Simulation summary

Task: estimate the HISS result for Si-site P complexed with H in the vicinity of the Si(001)–SiO<sub>2</sub> interface (2.7 Å into the Si from interface 1) (remark: one site in one model; includes a wider rearrangement of the stack; not checked against measurements).
Answer: ΔE<sub>pass</sub> (molecular H<sub>2</sub> reference, E<sub>F</sub> at Si midgap, negative if exothermic) -0.87 eV

Q: What does HSE06 give for a V_O–H complex near the a-SiO<sub>2</sub>/β-Ga<sub>2</sub>O<sub>3</sub>(-201) interface (1.0 Å into the β-Ga2O3 from interface 1) (remark: one site in one model; a nearby site is lower; a lower state of another sort isn't counted; the passivant doesn't stay bonded at the defect; includes a wider rearrangement of the stack; its depth differs with its charge; not checked against measurements)?
A: The passivation reaction energy (negative if exothermic) exchanging atoms with H2 molecules (Fermi level at mid-gap of β-Ga2O3) is -2.19 eV.

Q: What does HSE06 give for an O vacancy plus 2 H close to the interface between SiO<sub>2</sub> and 4H-polytype SiC(11-20) (0.6 Å into the amorphous SiO2 from interface 1) (remark: one site in one model; the passivant doesn't stay bonded at the defect; not checked against measurements)?
A: The reaction energy ΔE for passivation with H<sub>2</sub> molecules as the atom reservoir (ΔE < 0 if exothermic, E<sub>F</sub> at midgap in 4H-SiC) is -1.28 eV.

Q: What does HISS give for a Si vacancy with added 2 H near the interface of pseudomorphic Si0.75Ge0.25 on Si(001) (3.4 Å into the Si from interface 1) (remark: one site in one model; a nearby site is lower; a lower state of another sort isn't counted; not checked against measurements)?
A: The final-minus-initial energy of the passivation reaction, exchanging atoms with molecular H<sub>2</sub>, at E<sub>F</sub> = E<sub>v</sub> + E<sub>g</sub>/2 of Si<sub>0.75</sub>Ge<sub>0.25</sub> is -2.03 eV.

Q: What does r²SCAN give for La on Al's site with added H near the interface of amorphous Al2O3 on amorphous InGaZnO4 (1.1 Å into the amorphous Al2O3 from interface 1) (remark: one site in one model; includes a wider rearrangement of the stack; not checked against measurements)?
A: The E<sub>reaction</sub> (passivation, H<sub>2</sub> reservoir) at E<sub>F</sub> = E<sub>midgap</sub> of amorphous InGaZnO<sub>4</sub>, negative for exothermic is -1.65 eV.

Q: What does HSE06 give for Au on Si's site with added H near the interface of SiO2 on Si0.75Ge0.25(001) strained to Si (3.6 Å into the Si0.75Ge0.25 from interface 1) (remark: one site in one model; not checked against measurements)?
A: The final-minus-initial energy of the passivation reaction, exchanging atoms with molecular H<sub>2</sub>, at E<sub>F</sub> = E<sub>v</sub> + E<sub>g</sub>/2 of Si<sub>0.75</sub>Ge<sub>0.25</sub> is 0.41 eV.

Task: estimate the r²SCAN result for Ge on Ga's site with added H near the interface of Al2O3 on GaN(0001) (3.5 Å into the GaN from interface 1, the Ga face, (0001), of GaN against Al2O3) (remark: one site in one model; the passivant doesn't stay bonded at the defect; its depth differs with its charge; not checked against measurements).
Answer: final-minus-initial energy of the passivation reaction, exchanging atoms with molecular H<sub>2</sub>, at E<sub>F</sub> = E<sub>v</sub> + E<sub>g</sub>/2 of GaN 0.08 eV

Q: What does HSE06 give for O-deficient site (V_O) with 2 H added, close to the a-ZrO<sub>2</sub>/a-Al<sub>2</sub>O<sub>3</sub> interface (0.1 Å into the amorphous Al2O3 from interface 1) (remark: one site in one model; includes a wider rearrangement of the stack; a lower structure may be missing; the passivant doesn't stay bonded at the defect; not checked against measurements)?
A: The E<sub>reaction</sub> (passivation, H<sub>2</sub> reservoir) at E<sub>F</sub> = E<sub>midgap</sub> of amorphous ZrO<sub>2</sub>, negative for exothermic is -1.23 eV.

Q: What does HSE06 give for S on Si's site with added H near the interface of Si3N4 on Si(001) (3.3 Å into the Si from interface 1) (remark: one site in one model; not checked against measurements)?
A: The ΔE<sub>pass</sub> (molecular H<sub>2</sub> reference, E<sub>F</sub> at Si midgap, negative if exothermic) is -0.09 eV.

Q: What does r²SCAN give for In-deficient site (V_In) with 3 H added, close to the a-HfO<sub>2</sub>/a-In<sub>2</sub>O<sub>3</sub> interface (3.0 Å into the amorphous In2O3 from interface 1) (remark: one site in one model; includes a wider rearrangement of the stack; not checked against measurements)?
A: The E<sub>reaction</sub> (passivation, H<sub>2</sub> reservoir) at E<sub>F</sub> = E<sub>midgap</sub> of amorphous In<sub>2</sub>O<sub>3</sub>, negative for exothermic is -6.14 eV.

Q: What does HSE06 give for an O vacancy with added H near the interface of SiO2 on the polar faces of GaN (1.4 Å into the amorphous SiO2 from interface 2, the N face, (000-1), of GaN against SiO2) (remark: one site in one model; includes a wider rearrangement of the stack; the passivant doesn't stay bonded at the defect; a nearby site is lower; a lower state of another sort isn't counted; not checked against measurements)?
A: The final-minus-initial energy of the passivation reaction, exchanging atoms with molecular H<sub>2</sub>, at E<sub>F</sub> = E<sub>v</sub> + E<sub>g</sub>/2 of GaN is 0.16 eV.

Q: What does r²SCAN give for a V_N–H complex near the Si<sub>3</sub>N<sub>4</sub>/polar GaN interface (1.4 Å into the amorphous Si3N4 from interface 2, the N face, (000-1), of GaN against Si3N4) (remark: one site in one model; the passivant doesn't stay bonded at the defect; its depth differs with its charge; not checked against measurements)?
A: The final-minus-initial energy of the passivation reaction, exchanging atoms with molecular H<sub>2</sub>, at E<sub>F</sub> = E<sub>v</sub> + E<sub>g</sub>/2 of GaN is -1.59 eV.